Simulation summary

| formula | space group | functional | barycentre of the filled part of the La 4f band referenced to the valence band edge Ev [eV] | Te 5s electron count per atom (filled states) | barycentre of the filled part of the Te 5s band referenced to the valence band edge Ev [eV] | Te 5p electron count per atom (filled states) | barycentre of the filled part of the Te 5p band referenced to the valence band edge Ev [eV] | Se 4p electron count per atom (filled states) |
|---|---|---|---|---|---|---|---|---|
| BaLaAgTeSe2 | Cmcm | r²SCAN+rVV10 | -1.18 | 1.8 | -10.48 | 4.9 | -1.99 | 4.9 |